Computed values

Calculations on the (001) surface of EuVO4 (I41/a) (11.3 Å film) with DFT-r2SCAN yield an ionization energy of 7.28 eV. With DFT-r2SCAN, we obtain for phosphorus replacing sulfur in Cu3AsS4 (No. 215) (on 1 of 16 sublattice sites) a unit-cell edge length a of 5.255 Å, a mean dopant-site bond length (CN = 4) of 2.240 Å and a ΔV/V (per-atom volumes) of -0.062 %. With DFT-HSE06, we obtain for CuMgBaAs2(100) (No. 119) (t_film = 8.4 Å) an electronic DOS in a window of about ±0.2 eV centered on the Fermi energy of 0.169 states/eV per atom. With BLYP, we obtain for Ir4NbLa2Ge3 (No. 115) an electronic DOS in a window of about ±0.4 eV centered on the Fermi energy of 0.626 states/eV per atom.